Relaxed structures from a DFT study of cleavage through a sheet of Li on Mo sites in the (100) plane of Mo (Im-3m); 2.52 Li per nm² or 1 per 4 primitive cells of the plane, neutral cell, cut between atomic planes 1.58 Å apart

They can include metastable forms, forms that only their symmetry keeps from distorting, and reference structures, such as a clean host or a free molecule. Many lattices were held, and may come from another functional. Learned potentials proposed many of the starting structures, and made any amorphous part.

A slab (1 Li and 39 Mo atoms), relaxed in r2SCAN with the first 8 atoms held:
40
Lattice="6.3028 0 0 0 6.3028 0 0 0 26.7" pbc="T T F"
Mo 1.576 1.576 12.553
Mo 4.727 1.576 12.553
Mo 1.576 4.727 12.553
Mo 4.727 4.727 12.553
Mo 0 0 14.128
Mo 3.151 0 14.128
Mo 0 3.151 14.128
Mo 3.151 3.151 14.128
Mo 1.4 1.4 6.361
Mo 4.902 1.748 6.362
Mo 4.552 4.552 6.365
Mo 1.748 4.902 6.362
Mo 3.16 0.008 7.799
Mo 3.14 3.139 7.797
Mo 0.008 3.16 7.799
Mo 6.294 6.294 7.802
Mo 1.573 1.573 9.406
Mo 4.729 1.577 9.407
Mo 1.577 4.729 9.407
Mo 4.724 4.724 9.407
Mo 3.15 3.149 10.962
Mo 6.302 3.149 10.964
Mo 3.149 6.302 10.964
Mo 6.3 6.299 10.971
Mo 1.581 1.581 15.717
Mo 4.725 1.578 15.716
Mo 1.578 4.725 15.716
Mo 4.726 4.726 15.717
Mo 3.153 0.002 17.248
Mo 0.002 3.153 17.248
Mo 3.152 3.152 17.308
Mo -0.001 6.302 17.264
Mo 1.571 1.57 18.89
Mo 4.736 1.571 18.887
Mo 1.572 4.736 18.887
Mo 4.734 4.734 18.889
Mo 3.156 0.01 20.209
Mo 0.01 3.156 20.209
Mo 6.287 6.286 20.249
Li 3.154 3.154 20.732

A periodic cell of the crystal with a sheet of the guest (LiMo39), relaxed in r2SCAN with its height free:
{"group": "P4/mmm", "cell": {"a": 6.303, "c": 15.723}, "sites": [["Li", "1d", 0.5, 0.5, 0.5], ["Mo", "1b", 0, 0, 0.5], ["Mo", "2e", 0, 0.5, 0.5], ["Mo", "2g", 0, 0, 0.1006], ["Mo", "2g", 0, 0, 0.3008], ["Mo", "2h", 0.5, 0.5, 0.1008], ["Mo", "2h", 0.5, 0.5, 0.3034], ["Mo", "4i", 0, 0.5, 0.1], ["Mo", "4i", 0, 0.5, 0.3003], ["Mo", "4j", 0.25, 0.25, 0], ["Mo", "8r", 0.2481, 0.2481, 0.3998], ["Mo", "8r", 0.2502, 0.2502, 0.2001]]}
